## interstitial O near the interface of SiO2 on the polar faces of 4H-SiC, 4H-SiC (0001) Si-face/SiO2, interface 1, 0.3 Å into the 4H-SiC, charge 0 bonded to 1 C and 1 Si, charge -2 bonded to 2 Si
HSE results
remark: one site in one model; a metastable level; its rebonding leaves an atom further out short of a bond; the defect moves or rebonds away from this site; its depth differs with its charge; this method missed its lab check
transition level above valence band of 4H-SiC (-1/-2): 1.41 eV
transition level below conduction band of 4H-SiC (-1/-2): 1.73 eV
transition level above valence band of amorphous SiO2 (-1/-2): 3.59 eV
transition level below conduction band of amorphous SiO2 (-1/-2): 3.88 eV